Simulation summary

Crystal  Space group  System  Theory  Remark  ¹⁷O CQ [MHz]  N↑ − N↓ in the atom's Voronoi cell [electrons]
HfO2  Pca21  Ti on Hf's site next to Zr on Hf's site, charge -2, spin 1, about C1 symmetry, nucleus: O with 1 Zr at 2.04 Å and 2 Hf at 2.10 to 2.14 Å, 3.56 Å from the atom with the most spin  r2SCAN on HSE06 geometries  the electron may be partly the host's own  1.28  0.014